Simulation summary

Task: estimate the HSE06+D3(BJ) result for VMoNbS6 [Cm] (+2% biaxial strain in the (001) plane).
Answer: elastic strain energy 12.01 meV per atom and half-trace of the in-plane stress tensor (compression negative) 5.576 GPa

Task: estimate the MACE-MPA-0 (machine-learned potential) result for beta-cristobalite SiO2 [I-42d] (+4.5% biaxial strain in the (110) plane).
Answer: elastic strain energy 17.08 meV per atom and half-trace of the in-plane stress tensor (compression negative) 3.724 GPa

Q: What does WC give for rhombohedral KAlSbH [R3m] (+2% biaxial strain in the (0001) plane)?
A: The elastic strain energy is 5.219 meV per atom and the half-trace of the in-plane stress tensor (compression negative) is 1.581 GPa.

Q: What does r²SCAN give for orthorhombic LiGaSeS [I212121] (+1.5% biaxial strain in the (001) plane, other dimensions held)?
A: The elastic strain energy is 2.654 meV per atom and the half-trace of the in-plane stress tensor (compression negative) is 1.266 GPa.

Task: estimate the rVV10 result for rhombohedral GeBiTe3 [R-3] (+4.5% uniaxial strain along [1-100], other dimensions held).
Answer: elastic strain energy 11.62 meV per atom and axial stress under uniaxial loading (tensile positive) 2.274 GPa

Task: estimate the r²SCAN result for L12 Pt3In [Pm-3m] (+3.6% uniaxial strain along [001]) (remark: doubtful).
Answer: elastic strain energy 10.51 meV per atom

Task: estimate the PET-MAD-S 1.6+D3(BJ) (machine-learned potential) result for SrIn2O4 [Pnma] (+0.8% biaxial strain in the (001) plane).
Answer: elastic strain energy 1.321 meV per atom and half-trace of the in-plane stress tensor (compression negative) 1.979 GPa

Q: What does r2SCAN+D4 give for cubic RbMgCl3 [Pm-3m] (-0.5% biaxial strain in the (110) plane)?
A: The elastic strain energy is 0.293 meV per atom and the half-trace of the in-plane stress tensor (compression negative) is -0.381 GPa.

Q: What does r²SCAN give for Mg2Zn3Se4Te [R3m] (-3.6% uniaxial strain along [1-100])?
A: The elastic strain energy is 6.543 meV per atom and the axial stress under uniaxial loading (tensile positive) is -2.230 GPa.

Q: What does GGA-PBEsol give for RaSr2Se3 [P-3m1] (+2% biaxial strain in the (11-20) plane, other dimensions held)?
A: The elastic strain energy is 7.759 meV per atom and the half-trace of the in-plane stress tensor (compression negative) is 1.828 GPa.

Q: What does r2SCAN+D4+SOC give for trigonal Cd3HgSTe3 [P3m1] (-1% uniaxial strain along [11-20])?
A: The elastic strain energy is 0.395 meV per atom and the axial stress under uniaxial loading (tensile positive) is -0.391 GPa.

Q: What does MACE-MPA-0+D3(BJ) (machine-learned potential) give for trigonal Ga3P2As [P3m1] (+3% biaxial strain in the (0001) plane)?
A: The elastic strain energy is 19.31 meV per atom and the half-trace of the in-plane stress tensor (compression negative) is 4.690 GPa.